* C1 Mg1 Mo1 Zr1 [P6_3mc]: AM05 DOS near EF (about ±0.4 eV) 0.717 states/eV per atom
* Li1 Mg2 Y1 [P4/mmm], 1/1 superlattice: DFT-r2SCAN DOS near EF (about ±0.4 eV) 0.754 states/eV per atom
* Pd4Au [Immm]: DFT-HSE06 DOS near EF (about ±0.4 eV) 1.071 states/eV per atom
* Mo2 Ni3 Pt3 [R-3m], 1/1 superlattice: SCAN+rVV10 DOS near EF (about ±0.4 eV) 0.936 states/eV per atom, spin polarization around the Fermi energy 33.53 %